First-principles data

compound & symmetry & case & functional & remark & result \\
\hline
monoclinic Ga2O3 & - & vanadium-for-Ga substitution, in its lowest form at each charge & HSE06 & its two charges lie on unlike sites or axes; not checked against measurements & transition level above valence band (+2/+1) 1.81 eV; pressure coefficient of the transition level's height above the valence band (+2/+1) -20 meV/GPa; pressure coefficient of the transition level's depth below the conduction band (+2/+1) 66 meV/GPa \\
CuAu-ordered AlGaAs2 & P-4m2 & Re-for-Al substitution, an ordered alloy & HSE06 & spin-orbit coupling matters here, and is left out; less sure for a partly filled d or f shell; a charge may not be stable & transition level above valence band (+2/+1) 0.02 eV; transition level below conduction band (+2/+1) 1.82 eV; transition level above valence band (0/-1) 1.76 eV; transition level below conduction band (0/-1) 0.08 eV \\